DFT results

[LAK on r2SCAN geometries] amorphous form of InGaZnO4, Ga atom (bonded to 5 O; 3.92 Å from the defect) at an O vacancy (charge 0; the missing O was bonded to 1 Ga and 2 Zn; nearest metals Ga at 1.5 Å, Zn at 1.5 Å, Zn at 2.2 Å, Ga at 3.2 Å and Ga at 3.6 Å) (remark: such values missed their lab check; a learned potential made the glass): C_Q (e²qQ/h) of ⁷¹Ga = 21.1 MHz